Simulation summary

hexagonal KHf3N4 in P6_3mc, no. 186, treated as non-magnetic by r2SCAN meta-GGA -> mean atomic volume 13.4 Å³ per atom